{"compound": "PtNiCu2", "space_group": "Cm, #8", "method": "EAM (force field)", "volume per atom [Å³/atom]": 11.7}
{"compound": "ordered Mg0.5Zn0.5O", "space_group": "P-6m2, #187", "system": "(10-10) in-plane biaxial strain of -2.25%, no out-of-plane cell relaxation", "method": "r²SCAN+D3(BJ)", "reciprocal of the direction-averaged inverse hole effective mass [m_0]": 1.001, "strain energy Es [meV atom⁻¹]": 12.81, "⟨σ∥⟩ (tension positive) [GPa]": -8.251}
{"compound": "Al2SeS", "space_group": "R3m", "method": "PBE0@PBE", "computed direct band gap [eV]": 3.897}
{"compound": "TiNiGe2Si2", "space_group": "F222, #22", "method": "PW91", "density of states within about 0.2 eV of the Fermi energy [states/eV per atom]": 0.609}
{"compound": "Pb6PAs3", "space_group": "R-3m", "system": "+1.5% biaxial strain in the (0001) plane, other dimensions held", "method": "LAK", "remark": "doubtful: it includes the strain energy of another functional's geometry", "strain energy Es [meV atom⁻¹]": -20.97}
{"compound": "ordered GaTe0.5Se0.5", "space_group": "P-6m2, #187", "method": "rVV10", "remark": "doubtful", "elastic modulus C44 [GPa]": 10.27, "Poisson's ratio (Voigt–Reuss–Hill average)": 0.259}
{"compound": "LuInO3", "space_group": "R-3c, #167", "method": "PBE", "reciprocal of the direction-averaged inverse hole effective mass [m_0]": 0.640}
{"compound": "Lu2ScAlO6", "space_group": "I4/m", "system": "at 4 GPa", "method": "mBJ", "electron effective mass m* [m_0]": 0.94}